Calculated properties

With rev-vdW-DF2, we obtain for the reaction CH3CH2OH* → CH3CH2O* + H* on Ru(0001) precovered with 1.3 COD per nm² (1.59 nm² cell, cod: 1,5-cyclooctadiene) (remark: this method missed its lab check on clean surfaces' barriers) a transition-state energy relative to the adsorbed reactant of 0.55 eV and a reverse activation barrier from the separately adsorbed products of 1.27 eV. With r2SCAN+rVV10, we obtain for the removal of one surface atom as AuF2(g) on initially clean Au(100) after adsorption of 8.9 F atoms per nm² (1.34 nm² cell) (remark: not checked against measurements; a rebuilt layer, which a real surface needn't reach; an upper bound) a lowest removal energy found among the sites, with any ligands supplied by the surface of 2.94 eV. With HSE06 ΔSCF on r2SCAN geometries, we obtain for a nearest-neighbor Ge_Ga–F_O pair in beta-gallium oxide in C2/m, #12 (charge 0, on the O site with 3 Ga at 1.84 to 1.94 Å and the Ga site with 4 O at 1.84 to 1.87 Å, atom: Ge with 3 O at 1.84 to 1.91 Å and 1 Ga at 2.60 Å, part of the defect) (remark: such values missed their lab check) a Ge 2p BE shift referenced to the germanium-on-gallium defect with charge +1 of -1.90 eV. Calculations on the band of the bend of OH bonded to Hf (one mode per cell) at the reacting site before the step O-H* + O-Hf(OH)3* → (O)2Hf(OH)2* + H2O (earlier: HfCl4 binds at O-H and loses Cl as HCl, then H2O replaces the grafted group's Cl with OH, releasing HCl (three times)) on hydroxylated (0001) surface of α-Al2O3 at a bridging OH coverage of 15.3 nm⁻² (1.4 nm² cell) with rev-vdW-DF2 (remark: such values missed their lab check in r2SCAN+rVV10; less sure, as it couples to atoms that were held) yield a harmonic wavenumber of 467 cm⁻¹.